orthorhombic Hf₃ZrV₄Sn₄ intermetallic (No. 38) was studied in r2SCAN, where its mean interatomic distance between zirconium and its 5 nearest neighbouring atoms equals 2.877 angstrom.